DFT results

DFT-PBEsol gives a two-dimensional crystal of Pt2SeSTe2 (remark: doubtful) an electron affinity (EA) of 5.0 eV.
DFT-PBEsol predicts that the trigonal SnSiGe2(11-20) surface (P3m1) (8.2 Å film, hydrogen-capped) has an electron affinity (EA) of 3.5 eV.